Compound  Symmetry  System  Method  Result
ZrNbRe2  P4/mmm, tetragonal  -  HSEsol  calculated band gap E_g 0.0 eV
Na2LiRhH6  Fm-3m, cubic  -  RPA@r2SCAN  heat of formation -0.4 eV atom⁻¹
SiH3Br  Cmc21, orthorhombic  under 4 GPa  PBEsol+D3  lowest Γ-point phonon frequency excluding acoustic modes (imaginary reported as negative) -107.5 cm⁻¹
LiAgCl2  P-4m2, tetragonal  -  PBEsol  heat of formation -1.1 eV atom⁻¹